Computed values

Formula	Symmetry	Functional	Result
C₁₂H₂₁BrO₃	P1̄	r2SCAN+rVV10	energy offset between the first and second valence bands 0.00 eV
Fr₂NbTe₃O₁₂	R3̄m	r2SCAN	shortest Te–O distance 1.93 Å; shortest Nb–O distance 1.99 Å; shortest Fr–O distance 3.20 Å